Simulation summary

* Ca3Ru4Ga4 [I-43m], neutral vacancy on the Ca sublattice, 33-atom cell, μi = μi(pure element): DFT-HSE06 (remark: doubtful: it includes the strain energy of another functional's geometry) E_form 3.32 eV
* Li3PrSb2 [P-3m1], neutral vacancy on the Li sublattice (12-fold site), 36-atom cell, μi = μi(pure element): DFT-PBEsol (remark: doubtful) E_form 1.20 eV
* AuAg12Sn3 [Amm2], neutral vacancy on the Ag sublattice (site 4 of 7), 32-atom cell, μi = μi(pure element): DFT-r2SCAN E_form 0.44 eV
* SnZnO2 [P-1], neutral Sn vacancy (4-fold site), 32-atom cell, from the pure elements: PET-OMAD-S (machine-learned potential) E_form 2.12 eV
* Pt2Te3 [R-3c], neutral Te interstitial, 30-atom cell, Te-rich: BEEF-vdW (remark: doubtful: it includes the strain energy of another functional's geometry) E_form 2.51 eV
* In5Al3P7Sb [Pm], neutral In-on-P antisite (site 7 of 7), 32-atom cell, μi = μi(pure element): DFT-r2SCAN (remark: doubtful) E_form 2.58 eV
* CaZnSi [P63/mmc], neutral Si vacancy, 54-atom cell, from the pure elements: DFT-PBEsol E_form 2.18 eV
* Ca2MgZn4Al3 [P-4m2], neutral Zn-on-Al antisite (5-fold site), 30-atom cell, from the pure elements: DFT-r2SCAN E_form 0.09 eV
* Ba2Au3Sn4Ge [P-4m2], neutral Sn vacancy (site 2 of 3), 30-atom cell, from the pure elements: SevenNet-0 (machine-learned potential) E_form 0.78 eV
* BaCaMn2O5 [P4/mmm], neutral vacancy on the Mn sublattice, 36-atom cell, μi = μi(pure element): DFT-HSE06 (remark: not the ground state; doubtful: it includes the strain energy of another functional's geometry) E_form 5.06 eV
* Ba3AlSn2O9 [P-3m1], neutral vacancy on the O sublattice (next to 2 Sn), 30-atom cell, μi = μi(pure element): r2SCAN+rVV10 E_form 1.25 eV
* YAu5 [F-43m], neutral Au vacancy (6-fold site), 24-atom cell, Y-rich: PET-OMAD-S (machine-learned potential) E_form -0.22 eV
* LaNiGa [P63/mmc], neutral vacancy on the Ni sublattice, 24-atom cell, μi = μi(pure element): DFT-r2SCAN E_form 1.06 eV
* Mg3HgS4 [Cmmm], neutral S-on-Hg antisite, 32-atom cell, from the pure elements: r2SCAN+D3(BJ)-ATM E_form 1.89 eV
* CsKNaP [P-3m1], neutral K-on-Na antisite, 32-atom cell, μi = μi(pure element): DFT (LDA) (remark: doubtful: it includes the strain energy of another functional's geometry) E_form 0.19 eV
* Al5BN3As3 [P3m1], neutral B-on-Al antisite (site 1 of 5), 48-atom cell, from the pure elements: DFT-HSE06 (remark: doubtful: it includes the strain energy of another functional's geometry) E_form 4.24 eV